Q: What does HSE06 (partly with r²SCAN force constants) + T-matrix and Boltzmann transport give for P on O's site in alpha-Ga2O3 (R-3c) (charge +5, P relaxed off the site, like an interstitial beside a vacancy, no free-carrier scattering, 1e20 defects/cm³, averaged over directions) (remark: the same calculation in r2SCAN missed its lab check on dopants that give free carriers)?
A: The lattice thermal conductivity at 300 K with defect scattering from the mass difference only is 14.7 W m⁻¹ K⁻¹.

Task: estimate the HSE06 (partly with r²SCAN force constants) + T-matrix and Boltzmann transport result for Cd_Si in β-Si3N4 (-2 charge state, excluding phonon scattering by free carriers, isotropic average) (remark: the same calculation in r2SCAN missed its lab check on dopants that give free carriers; the defect's scattering is probably a little low; this method makes the pure crystal's conductivity far too high).
Answer: lattice thermal conductivity at 300 K for a defect concentration of 1 × 10¹⁷ cm⁻³ 203 W m⁻¹ K⁻¹, κL at 300 K with 1 × 10¹⁸ defects/cm³ 190 W m⁻¹ K⁻¹, lattice thermal conductivity at 300 K for a defect concentration of 1 × 10¹⁹ cm⁻³ 135 W m⁻¹ K⁻¹ and lattice heat conductivity for 1 × 10²⁰ defects per cubic centimetre at 300 K 54.2 W m⁻¹ K⁻¹

Task: estimate the HSE06 (partly with r²SCAN force constants) + T-matrix and Boltzmann transport result for F_C in β-SiC (charge state +2, 1 unpaired electron, free-carrier scattering neglected, defect concentration 1 × 10²⁰ cm⁻³) (remark: the same calculation in r2SCAN missed its lab check on dopants that give free carriers; leaves out scattering by the defect's spin or reorientation; may not be converged in the phonon mesh; from a small supercell, whose images affect the defect strongly; rough, as an atom is too loosely held to be harmonic).
Answer: lattice thermal conductivity at 300 K with defect scattering from the mass difference only 520 W m⁻¹ K⁻¹

Q: What does HSE06 (partly with r²SCAN force constants) + T-matrix and Boltzmann transport give for Na_i in bixbyite In2O3 (No. 206) (charge state +1, free-carrier scattering neglected) (remark: the same calculation in r2SCAN missed its lab check on dopants that give free carriers; the defect's scattering is probably a little low)?
A: The lattice thermal conductivity at 300 K for a defect concentration of 1 × 10¹⁷ cm⁻³ is 12.8 W m⁻¹ K⁻¹, the κL at 300 K with 1 × 10¹⁸ defects/cm³ is 12.7 W m⁻¹ K⁻¹, the lattice thermal conductivity at 300 K for a defect concentration of 1 × 10¹⁹ cm⁻³ is 12.6 W m⁻¹ K⁻¹, the lattice heat conductivity for 1 × 10²⁰ defects per cubic centimetre at 300 K is 11.7 W m⁻¹ K⁻¹ and the lattice thermal conductivity at 300 K for a defect concentration of 1 × 10²¹ cm⁻³ is 8.31 W m⁻¹ K⁻¹.

Q: What does HSE06 (partly with r²SCAN force constants) + T-matrix and Boltzmann transport give for B_O in wurtzite BeO (charge state -3, free-carrier scattering neglected, defect concentration 1 × 10²⁰ cm⁻³, directionally averaged) (remark: the same calculation in r2SCAN missed its lab check on dopants that give free carriers)?
A: The lattice thermal conductivity at 300 K with defect scattering from the mass difference only is 357 W m⁻¹ K⁻¹.

Q: What does PBEsol (partly with r²SCAN force constants) + T-matrix and Boltzmann transport give for H_i in cubic AlSb (1×10²⁰ cm⁻³ of defects in the +1 charge state, neglecting phonon-carrier scattering) (remark: the same calculation in r2SCAN missed its lab check on dopants that give free carriers; the defect's scattering is probably a little low; rough, as an atom is too loosely held to be harmonic)?
A: The κ_lat at 300 K with defect-induced IFC changes alone (defect mass set to zero) is 24.2 W m⁻¹ K⁻¹.

Q: What does HSE06 (partly with r²SCAN force constants) + T-matrix and Boltzmann transport give for As-site Br in zincblende InAs (F4̄3m) (q = +2, defect density 1×10²⁰ cm⁻³, without phonon-carrier scattering) (remark: the same calculation in r2SCAN missed its lab check on dopants that give free carriers; the defect's scattering is probably a little low)?
A: The phonon thermal conductivity kph at 300 K for a Casimir length of 20 nm is 2.65 W m⁻¹ K⁻¹, the phonon thermal conductivity kph at 300 K for a Casimir length of 100 nm is 4.83 W m⁻¹ K⁻¹ and the phonon thermal conductivity kph at 300 K for a Casimir length of 1000 nm is 8.61 W m⁻¹ K⁻¹.

Q: What does r²SCAN + T-matrix and Boltzmann transport give for Fe_i in wurtzite AlN (charge state +3, 1 unpaired electron, free-carrier scattering neglected, defect concentration 1 × 10²⁰ cm⁻³) (remark: this method missed its lab check on dopants that give free carriers; the defect's scattering is probably a little low; leaves out scattering by the defect's spin or reorientation)?
A: The in-plane (⊥ c) lattice thermal conductivity at 300 K is 158 W m⁻¹ K⁻¹ and the c-axis lattice thermal conductivity κL at 300 K is 144 W m⁻¹ K⁻¹.

Q: What does r²SCAN + T-matrix and Boltzmann transport give for Mn_Ge in diamond-cubic Ge (No. 227) (neutral defect with 3 unpaired electrons, concentration 1 × 10²⁰ cm⁻³) (remark: this method missed its lab check; leaves out scattering by the defect's spin or reorientation)?
A: The lattice thermal conductivity at 300 K with defect scattering from the mass difference only is 59.2 W m⁻¹ K⁻¹ and the lattice thermal conductivity κL at 300 K including only the force-constant perturbation of the defect is 29.0 W m⁻¹ K⁻¹.

Task: estimate the PBEsol (partly with r²SCAN force constants) + T-matrix and Boltzmann transport result for Cu_i in alpha-Al2O3 (orientation-averaged, 1E20 defects/cm3, defect charge +2 e, 1 unpaired e⁻, free-carrier scattering not included) (remark: the same calculation in r2SCAN missed its lab check on dopants that give free carriers; the defect's scattering is probably a little low; leaves out scattering by the defect's spin or reorientation; sensitive to a small gap between the defect's levels).
Answer: phonon thermal conductivity kph at 300 K for a Casimir length of 20 nm 9.73 W m⁻¹ K⁻¹, phonon thermal conductivity kph at 300 K for a Casimir length of 100 nm 14.6 W m⁻¹ K⁻¹ and phonon thermal conductivity kph at 300 K for a Casimir length of 1000 nm 20.9 W m⁻¹ K⁻¹

Task: estimate the r²SCAN + T-matrix and Boltzmann transport result for Ni_i in cubic AlP (uncharged defects, concentration 1×10^20 cm^-3) (remark: this method missed its lab check; rough, as an atom is too loosely held to be harmonic).
Answer: phonon thermal conductivity kph at 300 K for a Casimir length of 20 nm 12.4 W m⁻¹ K⁻¹, phonon thermal conductivity kph at 300 K for a Casimir length of 100 nm 27.2 W m⁻¹ K⁻¹ and phonon thermal conductivity kph at 300 K for a Casimir length of 1000 nm 47.3 W m⁻¹ K⁻¹

Q: What does r²SCAN + T-matrix and Boltzmann transport give for Y_Zn in rhombohedral ZnInGaO4 (No. 160) (ordered model, q = +1, n_def = 1×10²⁰ cm⁻³, without phonon-carrier scattering) (remark: this method missed its lab check on dopants that give free carriers; the defect's scattering is probably a little low; the real, disordered material conducts heat much less well)?
A: The c-axis lattice thermal conductivity κL at 300 K is 14.4 W m⁻¹ K⁻¹.

Q: What does PBEsol (partly with r²SCAN force constants) + T-matrix and Boltzmann transport give for N_O in wurtzite ZnO (No. 186) (charge state 0, 1 unpaired electron, defect density 1e20 cm⁻³, isotropic average) (remark: the same calculation in r2SCAN missed its lab check; leaves out scattering by the defect's spin or reorientation; the change in the bonds probably reaches beyond the atoms calculated; sensitive to a small gap between the defect's levels)?
A: The phonon thermal conductivity kph at 300 K for a Casimir length of 20 nm is 9.76 W m⁻¹ K⁻¹, the phonon thermal conductivity kph at 300 K for a Casimir length of 100 nm is 18.9 W m⁻¹ K⁻¹ and the phonon thermal conductivity kph at 300 K for a Casimir length of 1000 nm is 30.9 W m⁻¹ K⁻¹.

Task: estimate the r²SCAN + T-matrix and Boltzmann transport result for Er_Ga in zinc-blende GaSb (1×10²⁰ cm⁻³ neutral defects, erbium relaxed off-site into a vacancy–interstitial-like configuration) (remark: this method missed its lab check).
Answer: phonon thermal conductivity kph at 300 K for a Casimir length of 20 nm 2.75 W m⁻¹ K⁻¹, phonon thermal conductivity kph at 300 K for a Casimir length of 100 nm 4.39 W m⁻¹ K⁻¹ and phonon thermal conductivity kph at 300 K for a Casimir length of 1000 nm 6.75 W m⁻¹ K⁻¹

Q: What does PBEsol (partly with r²SCAN force constants) + T-matrix and Boltzmann transport give for Pt_Ga in wurtzite GaN (No. 186) (charge state -1, 2 unpaired electrons, free-carrier scattering neglected, directionally averaged) (remark: the same calculation in r2SCAN missed its lab check on dopants that give free carriers; the defect's scattering is probably a little low; leaves out scattering by the defect's spin or reorientation)?
A: The lattice thermal conductivity at 300 K for a defect concentration of 1 × 10¹⁷ cm⁻³ is 221 W m⁻¹ K⁻¹, the κL at 300 K with 1 × 10¹⁸ defects/cm³ is 203 W m⁻¹ K⁻¹, the lattice thermal conductivity at 300 K for a defect concentration of 1 × 10¹⁹ cm⁻³ is 150 W m⁻¹ K⁻¹ and the lattice heat conductivity for 1 × 10²⁰ defects per cubic centimetre at 300 K is 59.5 W m⁻¹ K⁻¹.